Calculated properties

Compound & Symmetry & Case & Theory & Remark & Result \\
\hline
FeNi₄Cd₃ & P4/mmm & - & MACE-MPA-0 (machine-learned potential) & - & lowest optical phonon at the zone centre (negative if imaginary) 65.54 cm⁻¹ \\
Ag₄Co₃IrTe₈ & R3̄m & - & r2SCAN+rVV10 & - & volume 25.2 Å³ per atom \\
Sr3ZnS4 & P4/mmm & - & GW (G0W0@r2SCAN) & - & computed band gap 2.63 eV \\
SrGe5Te6 & C2/m & - & hybrid DFT (HSE06) & doubtful & hole mass (harmonic mean over directions) 0.115 m_e \\
MgCo₆GaC₂ & Fm3̄m & spin-unpolarized & DFT-PBEsol & - & density of states within about 0.2 eV of the Fermi level 0.831 states/eV per atom; energy relative to the ferromagnetic start 1.55 meV per Co atom \\
InTi₄NiSe₈ & F4̄3m & - & PET-OMat-S (machine-learned potential) & - & longitudinal speed of sound in a polycrystal 4.433 km/s; transverse speed of sound in a polycrystal 2.094 km/s; elastic Debye temperature 250.4 K \\
L12 titanium trialuminide & Pm3̄m & [110] axis strained uniaxially by -1% & DFT-PBEsol & - & density of states within about 0.2 eV of the Fermi level 0.589 states/eV per atom; mean Fermi velocity 5.183 10⁵ m/s; energy relative to the unstrained cell 1.014 meV/atom; uniaxial stress, positive in tension -2.048 GPa \\
beta-beryllium oxide & - & [100] axis strained uniaxially by -3% & DFT (LDA) & - & hole mass (harmonic mean over directions) 1.580 m_e \\
TaCr₇ & I4/mmm & P = 6 GPa & hybrid DFT (HSE06) & - & volume 11.7 Å³ per atom \\
La₂Ni₂SnSiAs₂ & P4mm & +1% equibiaxial strain in (001), other strain components zero & DFT (r2SCAN) & - & mean distance to the nearest neighbour 2.587 Å; shortest distance from Sn to its first shell of neighbours 2.514 Å; longest distance from Sn to its first shell of neighbours 2.643 Å \\
InGaAl8As4Bi6 & Pm & on the lattice of InGaAl8As4Sb6 & OFR2 & - & reflectance at 589 nm 40.53 %; refractive index at 589 nm 4.248; extinction coefficient at 589 nm 1.016; refractive index at 193 nm 0.913; extinction coefficient at 193 nm 2.277 \\
RhSeSO₈ & Cm & - & DFT (LDA) & doubtful: it includes the strain energy of another functional's geometry & formation energy -0.99 eV per atom \\